{"compound": "cubic ZnCo2Se4", "space_group": "Fd-3m", "method": "r²SCAN", "energy spacing of the two uppermost valence bands [eV]": 0.00}
{"compound": "RbKIn2O2", "space_group": "Cm", "method": "r²SCAN", "energy spacing of the two uppermost valence bands [eV]": 0.79}
{"compound": "orthorhombic Rb2Be2Si2O7", "space_group": "Pnn2", "method": "r²SCAN", "energy spacing of the two uppermost valence bands [eV]": 0.00}
{"compound": "half-Heusler ZrCoSb", "method": "r²SCAN", "energy spacing of the two uppermost valence bands [eV]": 0.00}
{"compound": "CaIn2I4", "space_group": "C2/m", "method": "r2SCAN+rVV10", "energy spacing of the two uppermost valence bands [eV]": 0.46}
{"compound": "Rb5AsS4Cl2", "space_group": "Amm2", "method": "r2SCAN+rVV10", "energy spacing of the two uppermost valence bands [eV]": 0.05}
{"compound": "Sm2Hf2O5S2", "space_group": "I4/mmm", "method": "r²SCAN", "energy spacing of the two uppermost valence bands [eV]": 0.00}
{"compound": "tetragonal Tl2AgPSe4", "space_group": "I-4", "method": "r2SCAN+rVV10", "energy spacing of the two uppermost valence bands [eV]": 0.67}
{"compound": "orthorhombic AgIn(SeO3)2", "space_group": "Pnma", "method": "r²SCAN", "energy spacing of the two uppermost valence bands [eV]": 0.00}
{"compound": "C5H5O2N3", "space_group": "P21/m", "method": "r2SCAN+rVV10", "energy spacing of the two uppermost valence bands [eV]": 0.06}
{"compound": "orthorhombic CaAgScTe3", "space_group": "Cmcm", "method": "r2SCAN+rVV10", "energy spacing of the two uppermost valence bands [eV]": 0.00}
{"compound": "SnTaV3O12", "space_group": "R3c", "method": "r²SCAN", "energy spacing of the two uppermost valence bands [eV]": 0.01}
{"compound": "RbPbVO4", "space_group": "P21/m", "method": "r²SCAN", "energy spacing of the two uppermost valence bands [eV]": 0.00}
{"compound": "cadmium sulfite-II", "method": "r²SCAN", "energy spacing of the two uppermost valence bands [eV]": 0.00}
{"compound": "hexagonal Mo3Te2Se4", "space_group": "P-6m2", "method": "r2SCAN+rVV10", "energy spacing of the two uppermost valence bands [eV]": 0.66}
{"compound": "monoclinic K2AcScTe4", "space_group": "P2/m", "method": "r2SCAN+rVV10", "energy spacing of the two uppermost valence bands [eV]": 0.00}
{"compound": "monoclinic CsK2InO3", "space_group": "C2/m", "method": "r²SCAN", "energy spacing of the two uppermost valence bands [eV]": 0.01}
{"compound": "orthorhombic AgC3O4N", "space_group": "Pbca", "method": "r²SCAN", "energy spacing of the two uppermost valence bands [eV]": 0.00}
{"compound": "K4PbU3O12", "space_group": "Im-3m", "method": "r²SCAN", "energy spacing of the two uppermost valence bands [eV]": 0.59}
{"compound": "SrPdP2O7", "space_group": "Imma", "method": "r²SCAN", "energy spacing of the two uppermost valence bands [eV]": 1.05}
{"compound": "monoclinic Li3Ca2TaSe6", "space_group": "C2/m", "method": "r²SCAN", "energy spacing of the two uppermost valence bands [eV]": 0.02}
{"compound": "Ba2AgP", "space_group": "R-3m", "method": "r2SCAN+rVV10", "energy spacing of the two uppermost valence bands [eV]": 0.09}
{"compound": "orthorhombic Y2InSbO7", "space_group": "Imma", "method": "r²SCAN", "energy spacing of the two uppermost valence bands [eV]": 0.41}
{"compound": "MgCdSe2", "space_group": "Pc", "method": "r2SCAN+rVV10", "energy spacing of the two uppermost valence bands [eV]": 0.01}
{"compound": "monoclinic RbNaAgBi", "space_group": "P2_1/m", "method": "r2SCAN+rVV10", "energy spacing of the two uppermost valence bands [eV]": 0.03}
{"compound": "triclinic C3H9Li2NO7S", "space_group": "P-1", "method": "r2SCAN+rVV10", "energy spacing of the two uppermost valence bands [eV]": 0.03}
{"compound": "tetragonal K2TlGaO4", "space_group": "I-4", "method": "r²SCAN", "energy spacing of the two uppermost valence bands [eV]": 0.35}
{"compound": "monoclinic BiPtF7", "space_group": "P2_1/c", "method": "r²SCAN", "energy spacing of the two uppermost valence bands [eV]": 0.00}
{"compound": "monoclinic Rb3Dy2YS6", "space_group": "C2/m", "method": "r2SCAN+rVV10", "energy spacing of the two uppermost valence bands [eV]": 0.00}
{"compound": "monoclinic LiB2PO6", "space_group": "C2/c", "method": "r²SCAN", "energy spacing of the two uppermost valence bands [eV]": 0.40}
{"compound": "trigonal Li2CoAgH6", "space_group": "P-3m1", "method": "r²SCAN", "energy spacing of the two uppermost valence bands [eV]": 0.00}
{"compound": "orthorhombic Ba2CuPaS5", "space_group": "Cmc2_1", "method": "r2SCAN+rVV10", "energy spacing of the two uppermost valence bands [eV]": 0.11}